Na₂AgAsS₄ (I4̄, no. 82) / r²SCAN (remark: without LO-TO splitting) / highest zone-center phonon frequency: 399 cm-1
ScSbNi₂O₆ (R3, no. 146), (112̄0)-plane biaxial strain: -1% / SevenNet-l3i5 (machine-learned potential) (remark: not the ground state) / volume: 11.1 Å³/atom
MgAu₂Al (P4/mmm, no. 123) / HISS+SOC / volume: 16.4 Å³/atom
Sr₃Zn₃BiAs₂H₃ (R3, no. 146) / MGGAC / hole mass (harmonic mean over directions): 0.272 m_e
TaNbInC (P3̄m1, no. 164) / HSE / volume: 15.5 Å³/atom
NaAgGa₂S₂Te₂ (C2, no. 5), at the lattice parameters of NaAgAl₂S₂Te₂ / GGA-PBEsol (remark: doubtful) / mean electronic relative permittivity: 7.829 / long-wavelength refractive index (mean over directions): 2.798
Li4Zn4As3P (Cm) / r²SCAN / volume: 16.2 Å³/atom
CrHfAs₂ (P3̄m1, no. 164), (0001)-plane biaxial strain: -2% / DFT-LDA / density of states within about 0.4 eV of the Fermi level: 0.569 states/eV per atom / largest spin moment on one atom: 2.610 μB
RhCuAl₂ (P4/mmm, no. 123) / HSE (remark: without LO-TO splitting) / highest zone-center phonon frequency: 326 cm-1
HfIrCoIn (Imm2) / HSE / density of states within about 0.4 eV of the Fermi level: 0.281 states/eV per atom / spin polarisation near the Fermi level: 58.42 % / largest spin moment on one atom: 1.662 μB
TaRh₂Ga (P4/mmm, no. 123) / GGA-PBEsol / density: 13.20 g/cm³ / mean distance to the nearest neighbour: 2.632 Å / lattice constant a: 2.867 Å / lattice constant c: 6.985 Å / mean distance from the Ta site to its 12 nearest neighbours: 2.803 Å
Bi₂Sb₄O₈Se (P1̄, no. 2) / r²SCAN / volume: 19.5 Å³/atom
Sr₂Au (I4/mmm, no. 139) / DFT-LDA / formation energy: -0.54 eV/atom
MgCdS2 (P3m1), -3% uniaxial strain along [1-100] / PBEsol on HSE06 bands with spin–orbit coupling / electron mobility at 300 K (mean over directions): 265.1 cm²/(V s) / electron mobility at 300 K (along the stress): 263.6 cm²/(V s) / electron mobility at 300 K (across the stress, on average): 265.9 cm²/(V s) / hole mobility at 300 K (mean over directions): 24.89 cm²/(V s) / hole mobility at 300 K (along the stress): 49.58 cm²/(V s) / hole mobility at 300 K (across the stress, on average): 12.54 cm²/(V s)
Mg₂SeI₂ (P3̄m1, no. 164) / TM / calculated smallest direct gap: 3.213 eV
Ag₃CuCl₄ (I4̄2m, no. 121) / HSE / lowest optical phonon at the zone centre (negative if imaginary): 28.34 cm⁻¹